With r2SCAN+rVV10, we obtain for La₄PTeS₂ (P2/m) a bandwidth of hyperbolic dispersion of 0.00 eV and an avg. Im ε_inter for λ from 800 to 2500 nm of 15. Calculations on LaPd5As2 (Immm) with r2SCAN meta-GGA yield a bandwidth of hyperbolic dispersion of 0.00 eV and an avg. Im ε_inter for λ from 800 to 2500 nm of 31. With r2SCAN meta-GGA, we obtain for HfTiPd₁₄ (P4/mmm) a bandwidth of hyperbolic dispersion of 0.00 eV and an avg. Im ε_inter for λ from 800 to 2500 nm of 42. Calculations on Ba₂Pd₃AgGe₄ (P4̄m2) with r2SCAN meta-GGA yield a bandwidth of hyperbolic dispersion of 0.00 eV and an avg. Im ε_inter for λ from 800 to 2500 nm of 35. Calculations on Mo2RuPd (I4/mmm) with r2SCAN meta-GGA yield a bandwidth of hyperbolic dispersion of 0.00 eV and an avg. Im ε_inter for λ from 800 to 2500 nm of 45. With r2SCAN meta-GGA, we obtain for La4Au2In5 (P2/m) a bandwidth of hyperbolic dispersion of 0.00 eV and an avg. Im ε_inter for λ from 800 to 2500 nm of 39. With r2SCAN meta-GGA, we obtain for SrCa₄Rh (Immm) a bandwidth of hyperbolic dispersion of 0.00 eV and an avg. Im ε_inter for λ from 800 to 2500 nm of 25. Calculations on CaCuGa (C2/m) with r2SCAN meta-GGA yield a bandwidth of hyperbolic dispersion of 0.00 eV and an avg. Im ε_inter for λ from 800 to 2500 nm of 34. With r2SCAN meta-GGA, we obtain for Ba2PtZn2 (C2/m) a bandwidth of hyperbolic dispersion of 0.00 eV and an avg. Im ε_inter for λ from 800 to 2500 nm of 34. With r2SCAN meta-GGA, we obtain for MgZn14Ga (Amm2) a bandwidth of hyperbolic dispersion of 0.00 eV and an avg. Im ε_inter for λ from 800 to 2500 nm of 53. With r2SCAN meta-GGA, we obtain for YPt₂GaSi (P4/nmm) a bandwidth of hyperbolic dispersion of 0.00 eV and an avg. Im ε_inter for λ from 800 to 2500 nm of 35. Calculations on LaCo₃Ga₂ (P6/mmm) with r2SCAN meta-GGA yield a bandwidth of hyperbolic dispersion of 0.00 eV and an avg. Im ε_inter for λ from 800 to 2500 nm of 40. With r2SCAN meta-GGA, we obtain for AcMg₂Pt (Cmcm) a bandwidth of hyperbolic dispersion of 0.00 eV and an avg. Im ε_inter for λ from 800 to 2500 nm of 37. Calculations on Ca₂Zn₂Ga₃ (C2/m) with r2SCAN meta-GGA yield a bandwidth of hyperbolic dispersion of 0.00 eV and an avg. Im ε_inter for λ from 800 to 2500 nm of 33. Calculations on Sr2Pd3AgSb4 (P-4m2) with r2SCAN meta-GGA yield a bandwidth of hyperbolic dispersion of 0.00 eV and an avg. Im ε_inter for λ from 800 to 2500 nm of 33. Calculations on Y₅NiS₄ (C2/m) with r2SCAN meta-GGA yield a bandwidth of hyperbolic dispersion of 0.00 eV and an avg. Im ε_inter for λ from 800 to 2500 nm of 28.